{"formula": "orthorhombic CaNi5In7", "sg": "Imm2", "xc": "r2SCAN meta-GGA", "450 nm reflectance [%]": 52, "550 nm reflectance [%]": 51, "633 nm reflectance [%]": 50, "650 nm reflectance [%]": 51}
{"formula": "tetragonal CaLaBi", "sg": "I4/mmm", "xc": "r2SCAN+rVV10", "C11 [GPa]": 66.3, "C12 [GPa]": 12.6, "C13 [GPa]": 26.5, "C33 [GPa]": 96.0, "C44 [GPa]": 28.5, "C66 [GPa]": 27.5}
{"formula": "triclinic Li3Ni3MnO8", "sg": "P-1", "xc": "r2SCAN+U", "NN Ni–O separation [Å]": 1.86, "NN Mn–O separation [Å]": 1.92, "NN Li–O separation [Å]": 2.02}
{"formula": "CaAl2Si3O10", "sg": "Cc", "xc": "r2SCAN meta-GGA", "K_0 [GPa]": 43}
{"formula": "trigonal Ca2Au6Sn", "sg": "P-3m1", "xc": "r2SCAN meta-GGA", "atomic volume [Å3/atom]": 21.6}
{"formula": "triclinic C12H12N10O10S2Zn", "sg": "P-1", "xc": "r2SCAN+rVV10", "NN C–H separation [Å]": 1.08, "NN O–N separation [Å]": 1.24, "NN C–N separation [Å]": 1.31, "NN O–S separation [Å]": 1.42, "NN Zn–N separation [Å]": 2.11}
{"formula": "trigonal LaSnSbO6", "sg": "P312", "xc": "r2SCAN meta-GGA", "Pugh's ratio B/G": 2.42, "longitudinal acoustic velocity [km s⁻¹]": 5.96, "shear wave velocity [km s⁻¹]": 3.07, "average acoustic velocity [km s⁻¹]": 3.44, "Debye temperature T_D [K]": 422, "amorphous limit of the lattice thermal conductivity [W m-1 K-1]": 1.1}
{"formula": "orthorhombic Ba2MgAg", "sg": "Amm2", "xc": "r2SCAN meta-GGA", "ħω_p [eV]": 2.78, "v_F,rms [×10⁵ m/s]": 3.94, "ρλ [×10⁻¹⁶ Ω m²]": 27.2, "minimum plasma energy ħω_p [eV]": 2.32, "largest intraband plasma frequency [eV]": 3.02, "figure of merit ρλ along the optimal transport axis [×10⁻¹⁶ Ω m²]": 22.6}
{"formula": "tetragonal MnGe2", "sg": "I4/mcm", "xc": "r2SCAN meta-GGA", "450 nm reflectance [%]": 57, "550 nm reflectance [%]": 53, "633 nm reflectance [%]": 55, "650 nm reflectance [%]": 55}
{"formula": "tetragonal ZrV2Ru3", "sg": "P4/mmm", "xc": "r2SCAN meta-GGA", "atomic volume [Å3/atom]": 14.8}
{"formula": "monoclinic FrAuSiS3", "sg": "C2/m", "xc": "r2SCAN+rVV10", "splitting of the top two valence bands [eV]": 0.25}
{"formula": "monoclinic BaErAgS3", "sg": "C2/m", "xc": "r2SCAN shifted to the HSE06 gap", "n_∞": 2.41, "electronic dielectric constant": 5.80, "n(589 nm)": 2.58, "double refraction at long wavelengths": 0.021, "birefringence (λ = 589 nm)": 0.086, "photon energy at which the direct absorption coefficient reaches 1 μm⁻¹ [eV]": 2.66}